[ωB97X-D3(BJ)] gaseous CF2BrI⁻, doublet, anion of: bromodifluoroiodomethane: F-C-I angle = 108 degrees